Task: estimate the BEEF-vdW result for InGaTe2S (Cm, No. 8).
Answer: energy of mixing from InGaTe3 and InGaS3 in the Cmc21 structure 55.99 meV/atom